DFT results

Formula	System	Theory	Remark	Result
monoclinic (P21/c) ZrO2 with Ca on 3.12% of the cation sites and compensating vacancies on 1.56% of the O sites	clamped to the polar phase's (111) plane at +3% biaxial strain, in its own lowest orientation, one quasi-random Zr31CaO63 cell	DFT (PBEsol)	not checked against measurements	energy relative to the polar Pca21 film -46.9 meV per formula unit
a-InGaZnO₄ (low density, 5.24 g/cc)	Ga atom (bonded to 4 O; 3.47 Å from the defect) at an O vacancy holding one H (charge +1; as H on metal; the missing O was bonded to 2 Ga and 1 Zn; nearest metals Ga at 1.9 Å, Zn at 2.7 Å, Ga at 3.1 Å, Zn at 3.2 Å and Ga at 3.3 Å)	LAK on r2SCAN geometries	such values missed their lab check; a learned potential made the glass; the sign means little, as η is near 1	quadrupole coupling C_Q of ⁷¹Ga -20.6 MHz
methylated amorphous SiO2 (a model of SiOCH), with 2.8 Si-CH3 and 1.4 OH per nm²	reaction O-H* + SiH3(nBu) → O-SiH2(nBu)* + H2 (SiH3(nBu) = butylsilane), 1.45 nm² cell	HSE06-D3(BJ)//r2SCAN+rVV10	r2SCAN+rVV10 missed its lab check on barriers; one patch of a glass that a learned potential made; the slab may have a lower form	activation barrier (from the adsorbed state) 1.65 eV; transition-state energy (relative to the separated reactants) 0.92 eV
reaction Al(acac)(CH3)2* → Al(acac)(CH3)* + CH3* on Mo(321)	acac: acetylacetonate	rev-vdW-DF2	this method missed its lab check; a stray imaginary mode, so a lower structure may lie near; the barrier may be far too high, as the path may not begin at the reactant's lowest pose; no saddle was found on the path	energy of the proposed path's top above the adsorbed reactant 0.67 eV; energy of the proposed path's top relative to the gas-phase reactant -2.92 eV
aqueous [MnO2(OH)2]	tetrahedral, doublet	B3LYP-D4/C-PCM with 12 explicit outer waters	-	mean bond length from Mn to oxo 1.572 Å; mean bond length from Mn to hydroxide 1.726 Å; mean number of hydrogen bonds donated to the outer waters 2; mean number of hydrogen bonds accepted from the outer waters 3
CH₂C(C)CH(ads) → CH₂C(C)C(ads) + H(ads) on the Ru(0001) surface	-	rev-vdW-DF2	-	C-H distance in the transition state (breaking bond) 1.65 Å; magnitude of the transition state's imaginary frequency (rigid slab) 837 cm-1; net Bader charge on the adsorbate in the transition state -1.06 e; zero-point correction to the forward barrier -0.16 eV
gas-phase dissociative ionization e⁻ + ScCl3(OMe2) → ScCl2(OMe2)⁺ + Cl + 2 e⁻	-	B2GP-PLYP-D3(BJ)//ωB97X-D3(BJ)	not checked against measurements	thermochemical threshold energy at 0 K 11.23 eV
amorphous Al₂O₃ surface bearing 7.2 OH groups per nm²	reaction C2H5S2* + H* → ethanedithiol at a full inhibitor layer of 1,2-ethanedithiol (bound by ethanedithiol + OH* → C2H5S2* + H2O; 2.7 per nm²), 1.11 nm² supercell	transition-state theory on rev-vdW-DF2//r2SCAN+rVV10	r2SCAN+rVV10 missed its lab check on layers' densities and losses; one patch of a glass that a learned potential made; the reference surface relaxed to a lower form; the slab has a lower form	Arrhenius activation energy of the forward reaction (250 °C) 0.15 eV; log10 of the rate constant of the forward reaction in s⁻¹ (250 °C) 11.8; log10 of the reverse rate constant in s⁻¹ (250 °C) 9.8; Arrhenius activation energy of desorption of the gaseous product (250 °C) 0.92 eV; log10 of the rate constant of desorption of the gaseous product in s⁻¹ (250 °C) 8.6